Simulation summary

Ca4AgPd3Zn2 in C2
functional: PBEsol
density of states within about 0.2 eV of the Fermi level: 0.435 states/eV per atom
shear modulus (Hill average): 27.68 GPa
Young's modulus (Hill average): 72.74 GPa
Poisson's ratio (Hill average): 0.314
longitudinal speed of sound in a polycrystal: 4.263 km/s
transverse speed of sound in a polycrystal: 2.220 km/s

CdHgSTe in R3m, +2% (0001) biaxial strain, out-of-plane dimension fixed
functional: PBEsol
energy relative to the unstrained cell: 6.939 meV/atom
mean in-plane stress, positive in tension: 1.918 GPa

Al2TeS4 in C2/m
functional: r2SCAN+D4
formation energy: -0.89 eV per atom

In7GaSb8 in P-4m2, +1.6% uniaxial strain along [110], other dimensions held
functional: PBEsol
energy relative to the unstrained cell: 1.549 meV/atom
uniaxial stress, positive in tension: 0.955 GPa